Computed values

Ag (Fm-3m), +1% uniaxial strain along [110]; GGA-PBEsol; electron-phonon resistivity at 300 K: 1.6 μΩ cm [experimental value: unstrained Ag (Fm-3m): resistivity = 1.62 μΩ cm (bulk)]
BaPdCuSi (barium palladium copper silicide) (R3m); PET-MAD-S 1.6 (machine-learned potential) (remark: without LO-TO splitting); highest optical phonon frequency at Γ: 302 cm^-1
GdPt5Al2 (I4/mmm); r²SCAN; DOS within ~0.2 eV of E$_F$: 0.218 states/eV per atom; spin polarization near E$_F$: -5.15 %; polycrystalline shear modulus in the Voigt-Reuss-Hill approximation: 68.41 GPa; aggregate Young's modulus Y (VRH): 182.9 GPa; elastic stiffness c11: 266.8 GPa; elastic stiffness c12: 148.2 GPa
gamma′-Pt$_3$Al, +1.6% biaxial strain in the (110) plane; r²SCAN; volume per atom: 15.0 Å³ per atom
ZnSnTeO$_6$ (P312), on the lattice of CdSnTeO6; WC; theoretical direct band gap: 1.312 eV
AlSb$_2$O$_4$Br (P4/mmm); evGW0@r2SCAN; theoretical direct band gap: 2.829 eV; 50th-percentile optical transition energy: 6.943 eV
LiAgTa$_2$S$_6$ (lithium silver tantalum sulfide) (R3); r²SCAN; volume per atom: 19.8 Å³ per atom
Ba4MgTe5 (R-3m); DSH; theoretical VBM–CBM gap: 2.53 eV
Nb$_3$Ti$_3$Ge$_2$Si (P$\bar{6}$2m); HSE; volume per atom: 16.0 Å³ per atom
ordered Hf$_{0.5}$Ti$_{0.5}$Ge$_2$ (Amm2); HSE (remark: without LO-TO splitting); highest optical phonon frequency at Γ: 261 cm^-1
Sr3Ca3SnS8 (R-3m), -3% uniaxial strain along [11-20]; OFR2; theoretical VBM–CBM gap: 1.14 eV
Cr2S3Se (P3m1), at 6 GPa; r2SCAN+D3(BJ); volume per atom: 15.3 Å³ per atom